crystal; symmetry; theory; V/N [Å³ per atom]
OsSbSe; P21/c; r2SCAN; 20.2
KPbBP2O8; Cc; r2SCAN; 13.9
rubidium barium niobium oxide (Rb2BaNb2O7); Fmm2; r2SCAN; 15.6
magnesium gallium germanide (Mg6GaGe2); Immm; PBEsol; 21.8